Computed values

ordered Hf0.25Zr0.75O2 (Amm2, no. 38), +1.5% uniaxial strain along [010]
functional: PBE
distance from hafnium to the furthest atom in its first coordination sphere: 2.086 angstrom
mean transverse strain ε_trans: -0.502 %